Ra₃CoC₃N₃ (P6₃/m) was studied in DFT (r2SCAN), where its ΔE_f equals -0.62 eV atom⁻¹. Within r²SCAN+rVV10, CuPtSbS3 (P212121) is found to have a ΔE_f of -0.43 eV atom⁻¹.